Computed values

BeCd3S2Se2 (space group R3m, rhombohedral), under biaxial strain of +1% in the (10-10) plane / BEEF-vdW / calculated lowest direct band-gap energy E_dir: 0.697 eV
InGaP2 (space group R3m), on the lattice of InGaAs2 / HISS / calculated lowest direct band-gap energy E_dir: 1.411 eV [measured: unstrained Ga0.5In0.5P (alloy, F-43m): band gap 1.9 eV (298 K, direct, random alloy (disordered Ga/In))]